Calculated properties

diffusion of the pair of substitutional Mn and a vacancy on Al sites in bulk L12 Al3Sc / r2SCAN (remark: not checked against measurements) / energy barrier for migration 1.18 eV
Ag in Fm-3m, Mo migration by the vacancy mechanism, path: the lowest for long-range travel, on Ag's site, paired with a vacancy of Ag / r2SCAN / diffusion energy barrier 0.81 eV
Ni₃Si in Pm3̄m, No. 221, Cd diffusing interstitially / PBEsol on r²SCAN geometries (remark: not checked against measurements) / migration energy for three-dimensional diffusion 1.98 eV / solution energy at the highest saddle point, relative to bulk Cd 7.19 eV
Pd₂Si in P6̄2m, No. 189, Fe diffusion via vacancies, substitutional on the Pd site, paired with V_Pd / PBEsol on r²SCAN geometries (remark: not checked against measurements; a lower path may be missing; activation energies built on it missed their lab check) / barrier to migration parallel to the (001) plane 1.07 eV / upper-bound activation energy for migration in three dimensions 1.07 eV / peak energy of the highest impurity–vacancy exchange step, measured from the most strongly bound impurity–vacancy pair 1.07 eV